Task: estimate the DD-RSH-CAM result for Al-site Ir (IrAl) in cubic ordered AlSb₀.₇₅As₀.₂₅ (#215) (chemically ordered alloy).
Answer: closest iridium–arsenic distance, charge state +1 2.42 Å, distance of the Ir atom from the lattice site, charge +1 0.16 Å, closest iridium–arsenic distance, charge state 0 2.43 Å, distance of the Ir atom from the lattice site, charge 0 0.27 Å, closest iridium–arsenic distance, charge state -1 2.43 Å and distance of the Ir atom from the lattice site, charge -1 0.25 Å